At the PET-OMat-S (machine-learned potential) level, V6PN2 (P-31m) (ordered P-31m structure with 67% unlike-atom pairs) shows an energy relative to the P312 order of -10.59 meV/atom.